Computed values

Ba2ZrTiO6 [Amm2], +1.12% shear strain between [010] and [100]
functional: LDA
electron effective mass m*: 0.66 m_0

Cl6K2LiLu [R-3m]
functional: r2SCAN+rVV10
electron effective mass m*: 0.61 m_0

defect chalcopyrite Al2CdTe4, -1.5% biaxial strain in the (001) plane
functional: r2SCAN+rVV10
electron effective mass m*: 0.30 m_0

Ba3O9SnTi2 [Cmmm]
functional: WC
remark: doubtful
electron effective mass m*: 1.37 m_0